Q: What does DD-RSH-CAM give for a Se-on-As substitution in Al$_8$SbAs$_7$ (F$\bar{4}$3m, cubic) (an ordered alloy, on the 24g site with 4 Al neighbours at a mean 2.47 Å) (remark: this method missed its lab check)?
A: The highest stable charge is 1 e and the lowest stable charge is 0.00 e.

Task: estimate the r²SCAN result for an O atom (bonded to 2 Ga and 1 Zn; 3.76 Å from the defect) at interstitial H (charge -1; as a hydroxyl; nearest metals Zn at 2.4 Å, In at 2.6 Å, Ga at 2.6 Å, Ga at 2.6 Å and Zn at 2.7 Å) in amorphous indium gallium zinc oxide with an atomic ratio of In:Ga:Zn = 1:3:6 (remark: such values missed their lab check; a learned potential made the glass; metals trap two of the electrons, and in HSE06 such forms are almost never as stable as charge +1).
Answer: quadrupole coupling C_Q of ¹⁷O 4.13 MHz and field-gradient asymmetry η 0.80

Q: What does harmonic transition-state theory on optB88-vdW//rev-vdW-DF2 give for the reaction MoO2(acac)2* → MoO2(CH3C(O)CC(CH3)O)(acac)* + H* on Mo(110) precovered with 1.1 acac per nm² (1.75 nm² cell, acac: acetylacetonate) (remark: the same calculation in rev-vdW-DF2 missed its lab check on clean surfaces' barriers; the program warned about an electronic state; the barrier may be far too high, as the path may not begin at the reactant's lowest pose; the search may have missed a lower arrangement of the layer; may be too fast, as any rise to the separated fragments isn't counted)?
A: The log10 of the forward rate constant in s⁻¹ (200 °C) is 4.7, the log10 of the forward rate constant in s⁻¹ (300 °C) is 6.2 and the log10 of the forward rate constant in s⁻¹ (400 °C) is 7.3.

Task: estimate the HSE result for a N-on-O substitution complexed with a N-on-O substitution in alpha-quartz germanium oxide (charge -1, spin 1/2, about C1 symmetry, nucleus: O with 2 Ge at 1.73 to 1.77 Å, 2.91 Å from the atom with the most spin) (remark: this charge is never the stable one).
Answer: principal ¹⁷O hyperfine value (smallest in size) -2.20 MHz, principal ¹⁷O hyperfine value (middle in size) -2.30 MHz, principal ¹⁷O hyperfine value (largest in size) -10.7 MHz and core-polarization part of the isotropic ¹⁷O hyperfine coupling 2.04 MHz

Q: What does LAK on r²SCAN geometries give for the P-4m2 phase of GaAlAs$_2$ with silicon substituted for 6.25% of its gallium atoms (6.8×10²⁰ dopants per cm³) (ordered alloy, periodic array of neutral dopants, at the undoped r2SCAN lattice, no spin-orbit coupling) (remark: not checked against measurements)?
A: The number of free electrons per dopant is 1.

Task: estimate the PBEsol ΔSCF on r²SCAN+rVV10 geometries result for a C atom (bonded to 2 H, O and C) of intact adsorbed EtOH on clean anatase-TiO$_2$(101) slab (coverage 0.86 per nm²).
Answer: core-level C 1s binding energy (from the vacuum level of the adsorbate-free surface, calibrated to one measured line) 292.08 eV

Q: What does rev-vdW-DF2 give for the band of the O-H stretch of hydrogen-bonded OH bonded to two Al (the 3rd highest in wavenumber of 4 such; one mode per cell) at the reacting site after the step O-H* + (O)2HfCl2* → (O)3HfCl* + HCl (earlier: HfCl4 binds at O-H and loses Cl as HCl, then the grafted group loses Cl as HCl to another O-H) on hydroxylated α-Al$_2$O$_3$(0001) (15.3 bridging OH/nm²) (1.4 nm² cell) (remark: the product may have lower forms)?
A: The mean length of the stretching bonds is 0.973 Å.

Task: estimate the r²SCAN result for Mg-doped SiGe (F-43m, 3.7×10²⁰ cm⁻³, 1.56% of Ge sites substituted) (ordered alloy, periodic array of neutral dopants, at the undoped r2SCAN lattice) (remark: not checked against measurements).
Answer: mean linear lattice strain if the cell were freed 0.131 %, linear lattice strain per dopant density 3.57 Å³ and calculated change in the band gap from the dopants' lattice strain alone 0.006 eV

Q: What does r²SCAN+rVV10 give for t-Hf$_{0.75}$Zr$_{0.25}$O$_2$:Sc (P42/nmc) with 12.5% Sc on the cation sublattice and 3.12% charge-compensating V_O on the O sublattice (stress-free, one quasi-random Hf21Zr7Sc4O62 cell) (remark: this method missed its lab check)?
A: The energy relative to the polar Pca21 phase is 11.2 meV per formula unit.

Task: estimate the HSE06 ΔSCF on r²SCAN+rVV10 geometries result for a surface O atom (bonded to H and Zr, and to Si of the adsorbate; 0.4 Å above the adsorbate-free surface's top heavy atom) beside intact adsorbed SiHCl3 on hydroxylated monoclinic ZrO$_2$($\bar{1}$11) surface (4.5 bridging OH/nm²) (coverage 0.75 per nm²) (remark: its lab check passed, but had no case like this; at best metastable, as a reacted form is lower; a bond of the surface opens).
Answer: core-level O 1s binding energy (from the vacuum level of the adsorbate-free surface, calibrated to one measured line) 537.07 eV and core-level O 1s binding-energy shift (relative to the substrate's own line) 2.44 eV

Q: What does HSE give for a germanium vacancy (V_Ge) in the vicinity of the Ge(001)-GeO$_2$ interface (7.9 Å into the Ge from interface 1, at a site bonded to 4 Ge) (remark: one site in one model; one charge is only metastable; not converged with the cell's size; this method missed its lab check)?
A: The vertical level above valence band of Ge (charge +1 to 0) is -0.19 eV, the relaxation energy after the vertical transition (charge +1 to 0) is 0.17 eV and the mass-weighted displacement ΔQ between the charge states (+1/0) is 4.7 amu^½ Å.

Task: estimate the r²SCAN with half a core hole result for an O atom (neighbours Ga at 1.83 Å (which has 4 O), Ga at 1.87 Å (5 O), Ga at 1.88 Å (4 O)) in amorphous oxide of Ga and Zn in the atomic ratio 5:1 (defect-free, quenched sample 4, 1 eV broadening, energy scale calibrated to ZnO's measured peak) (remark: not checked against measurements; a learned potential made the glass).
Answer: peak cross-section of the O K-edge absorption (the only peak) 1.61 Mb

Q: What does PBEsol on r²SCAN geometries give for Ge migration by the vacancy mechanism in MoP (P-6m2) (on Mo's site, paired with a vacancy of Mo, rich limits set by the pure elements or spontaneous vacancies, ignoring other compounds) (remark: the same calculation in r2SCAN missed its lab check; a structure wasn't relaxed in its final electronic state; an upper bound; diffusion in real samples may be far faster)?
A: The activation energy of diffusion with equilibrium vacancies (Mo-rich) is 5.97 eV and the activation energy of diffusion with equilibrium vacancies (P-rich) is 4.44 eV.

Task: estimate the optB88-vdW//rev-vdW-DF2 result for C$_2$H$_4$ adsorbed on the Hf/N-terminated HfN(100) surface (remark: the same calculation in rev-vdW-DF2 missed its lab check on binding energies).
Answer: harmonic free energy of adsorption at 10 Pa (200 °C) 0.00 eV, harmonic free energy of adsorption at 10 Pa (300 °C) 0.24 eV and harmonic free energy of adsorption at 10 Pa (400 °C) 0.48 eV

Task: estimate the r²SCAN on HSE06 geometries result for a Sn-on-Hf substitution complexed with a W-on-Hf substitution in monoclinic hafnium dioxide (charge +1, spin 1/2, about C1 symmetry, nucleus: W with 7 O at 1.93 to 2.21 Å, part of the defect and with the most spin).
Answer: net spin on the atom (in its Voronoi cell) 0.734 electrons

Task: estimate the RPBE//rev-vdW-DF2 result for an atom of chlorine bound to the silicon-terminated (111) face of NiSi$_2$ already covered with 7.8 CO units per square nanometer (1.15 nm² cell) (remark: the same calculation in rev-vdW-DF2 missed its lab check on clean surfaces; the layer rearranges into a lower form than its reference; an adsorbed state may be short-lived; the layer has a lower arrangement that the search missed; the layer is metastable).
Answer: adsorption energy (negative if bound) -2.96 eV

Q: What does B2GP-PLYP-D3(BJ)//ωB97X-D3(BJ) give for the gas-phase dissociative ionization of WF$_6$(thf) forming the WF$_6$⁺ ion and neutral tetrahydrofuran plus 2 e⁻ (thf: tetrahydrofuran) (remark: not checked against measurements)?
A: The thermochemical threshold energy at 0 K is 14.06 eV.

Task: estimate the ωB97X-D3(BJ) result for the gas-phase protolysis SiCl2(CH3)2 + HCl → SiCl3CH3 + CH4.
Answer: Si-C distance (reacting bond in the first reactant) 1.85 Å, Si-C Mayer bond order (reacting bond in the first reactant) 1.16, Hirshfeld charge on the Si in the first reactant 0.38 e, H-Cl distance (reacting bond in the second reactant) 1.28 Å and H-Cl Mayer bond order (reacting bond in the second reactant) 0.99

Q: What does HSE06 on r²SCAN+rVV10 geometries give for a bilayer of ZrSSe (S-Zr-Se from the bottom) on PtSe$_2$ in AbC BaC stacking (sites lettered from the bottom, anions in capitals, strained to a common lattice) (remark: not checked against measurements)?
A: The calculated band gap is 1.09 eV.

Q: What does HISS give for fluorine interstitial (F_i) in amorphous Ga-Zn oxide with Ga:Zn = 2:1 (at a site where it rests at charge -1 as a fluoride ion, with F bonded to Ga at 1.92 Å, Zn at 2.09 Å, Fermi level at the conduction band minimum, against ½F2) (remark: a learned potential made the glass; not checked against measurements; one site in one model)?
A: The formation energy (charge -1) is -4.29 eV.

Q: What does DD-PBE0 on HSE06 geometries give for a substitutional Na dopant in carbon (C) (Fd$\bar{3}$m, cubic) (charge 0, spin 3/2, about Td symmetry, nucleus: C with 3 C at 1.48 Å and 1 Na at 1.90 Å, with the most spin, mean of 4 alike)?
A: The isotropic ¹³C hyperfine coupling a is 25.2 MHz, the axial ¹³C hyperfine coupling b (A∥ = a + 2b) is 21.4 MHz and the net spin on the atom (in its Voronoi cell) is 0.512 electrons.

Task: estimate the HISS result for a regular Si-N bond near the interface of nitrided SiO2 on the polar faces of 4H-SiC (1.6 Å into the amorphous SiO2 from interface 1, the Si face, (0001), of 4H-SiC against nitrided SiO2, total charge 0, reaction: Si-N + H2O → Si-OH + H-N) (remark: one path at one site in one model; may include a change elsewhere in the stack; not checked against measurements).
Answer: energy of the initial state relative to the neutral site alone and H2O in the gas -0.13 eV, energy of the transition state relative to the neutral site alone and H2O in the gas 1.25 eV and energy of the final state relative to the neutral site alone and H2O in the gas 0.15 eV

Q: What does r²SCAN give for an O atom (neighbours Ga at 1.89 Å (which has 4 O), Zn at 1.93 Å (3 O), In at 2.24 Å (5 O), In at 2.32 Å (5 O); 3.08 Å from the defect) at an O vacancy with one H 6.0 Å away (charge -1; as H on metal; the missing O was bonded to 1 In and 2 Ga; the metals nearest to the vacant site are In at 2.0 Å, Zn at 2.3 Å, Ga at 2.5 Å, Ga at 3.0 Å and In at 3.1 Å) in amorphous indium gallium zinc oxide with an atomic ratio of In:Ga:Zn = 2:3:1 (remark: such values missed their lab check; a learned potential made the glass; it may ionize in a larger cell; metals trap two of the electrons, and in HSE06 such forms are almost never as stable as charge +1; the sign means little, as η is near 1)?
A: The quadrupole coupling C_Q of ¹⁷O is 2.70 MHz and the field-gradient asymmetry η is 0.94.

Q: What does HSE give for Hf on La's site next to Hf on La's site in hexagonal La2O3 (P-3m1) (charge +1, spin 1/2, about C1 symmetry, nucleus: La with 7 O at 2.40 to 2.85 Å, 5.08 Å from the atom with the most spin) (remark: this charge is never the stable one)?
A: The net spin on the atom (in its Voronoi cell) is 0.050 electrons, the net p spin on the atom (in its PAW sphere) is 0.002 electrons, the net d spin on the atom (in its PAW sphere) is 0.020 electrons and the net f spin on the atom (in its PAW sphere) is 0.007 electrons.

Q: What does r²SCAN give for a Cd-on-In substitution complexed with a Si-on-In substitution in indium monophosphide (InP) (charge 0, Cs symmetry, local vibrational mode: the 2nd highest of 8 found about its light atoms) (remark: further local modes may be missing)?
A: The harmonic wavenumber is 408 cm-1, the harmonic wavenumber (64-site cell, one k-point) is 409 cm-1 and the harmonic wavenumber (³⁰Si in place of ²⁸Si at the defect's Si) is 400 cm-1.

Q: What does r²SCAN+rVV10 give for polar orthorhombic (Pca21) Hf0.5Zr0.5O2 with Sr on 3.12% of the cation sites and compensating vacancies on 1.56% of the O sites ((111) film at -2% biaxial strain, one quasi-random Zr16Hf15SrO63 cell, uniform polarization reversal with oxygen crossing the cation planes, through Pbcm) (remark: not checked against measurements)?
A: The switching barrier is 130.3 meV per formula unit, the energy of the reversed state relative to the start, with the dopants left in place is -0.8 meV per formula unit, the spontaneous polarization (half the charge switched along c) is 63.2 μC/cm² and the spontaneous polarization (normal to the film) is 37.7 μC/cm².

Q: What does binary-encounter-Bethe (BEB) theory on G0W0 levels//ωB97X-D3(BJ) give for gaseous In(OH)2 (name: dihydroxoindium) (remark: not checked against measurements)?
A: The electron-impact ionization rate coefficient (Maxwellian electrons, kT = 2 eV) is 2.5e-16 m³/s, the electron-impact ionization rate coefficient (Maxwellian electrons, kT = 3 eV) is 1.9e-15 m³/s, the electron-impact ionization rate coefficient (Maxwellian electrons, kT = 5 eV) is 1.1e-14 m³/s and the electron-impact ionization rate coefficient (Maxwellian electrons, kT = 10 eV) is 5.7e-14 m³/s.

Q: What does r²SCAN+rVV10 give for the reaction Sb(CH3)3(g) → Sb(CH3)2* + CH3* (dissociative adsorption; Sb(CH3)2 goes to the P atom and CH3 to the Ga atom) at two bonded surface atoms (bare Ga and bare P) on GaP(110) (clean surface) (1.25 nm² cell) (remark: so low a frequency is only rough)?
A: The lower bound on the transition state's imaginary frequency is 169 cm-1.

Q: What does optB86b-vdW give for a bilayer of GaSe-type Ga2SeTe (Se-Ga-Ga-Te from the bottom) on GaSe-type Ga2SeTe (Te-Ga-Ga-Se from the bottom) sliding from AbbA BccB to AbbA CaaC stacking (sites lettered from the bottom, anions in capitals) (remark: the same calculation in r2SCAN+rVV10 missed its lab check; sensitive to the choice of valence shells)?
A: The width of a shear domain wall (Frenkel-Kontorova model) is 3.81 nm.

Task: estimate the PBE0-D3(BJ)//ωB97X-D3(BJ) result for gaseous As(iPr)3 (name: triisopropylarsine).
Answer: vertical ionization energy 7.81 eV and adiabatic ionization energy 7.21 eV

Q: What does r²SCAN give for a Ga atom (neighbours O at 1.83, 1.85 and 1.86 Å; H at 1.71 Å; nearest metal In at 3.04 Å; 1.71 Å from the defect) at an O vacancy holding one H (charge +1; as H on metal; the missing O was bonded to 2 Ga and 1 Zn; nearest metals Ga at 1.9 Å, Ga at 1.9 Å, Zn at 2.3 Å, Zn at 3.6 Å and Zn at 3.7 Å) in amorphous In-Ga-Zn oxide (In:Ga:Zn = 1:4:1) (remark: such values missed their lab check; a learned potential made the glass)?
A: The quadrupole coupling C_Q of ⁷¹Ga is 12.7 MHz and the field-gradient asymmetry η is 0.72.

Q: What does ωB97X-D3(BJ) give for the formation of SiHClFSiF$_3$ from SiF$_4$ and SiHCl via gas-phase insertion?
A: The reaction entropy at 298 K and 1 bar is -137.8 J/(mol K) and the zero-point contribution to the reaction enthalpy is 9.6 kJ/mol.